DFT results

methylated amorphous SiO2 (a model of SiOCH), with 2.8 Si-CH3 and 1.4 OH per nm², carrying the product of O-H* + RuCp2 → O-Ru(C5H5)* + CpH, reaction Ru(C5H5)* + H2 → RuH(C5H5)* + H* (with that H on an atom that held the fragment), 1.45 nm² cell by optB88-vdW//r2SCAN+rVV10 (remark: not checked against measurements; one patch of a glass that a learned potential made; the slab may have a lower form) -> reaction barrier from the adsorbed state 0.98 eV, TS energy relative to separated reactants 0.63 eV, ΔE, separated reactants → adsorbed products 0.54 eV
OH- and H-passivated Si(100)-2×1 with one of each per dimer, lined up on opposite sides of the dimer row, reaction O-H* + SiH(NMe2)3 → O-SiH(NMe2)2* + HNMe2 (first ligand exchange), 1.18 nm² cell by RPBE//r2SCAN+rVV10 (remark: r2SCAN+rVV10 missed its lab check on barriers) -> reaction barrier with respect to the adsorbed initial state 0.23 eV, ETS relative to the separated reactants 0.84 eV, back-reaction barrier from the surface-bound products 1.35 eV, effective activation barrier E_eff (maximum height of any state above any preceding state, desorption included) 0.84 eV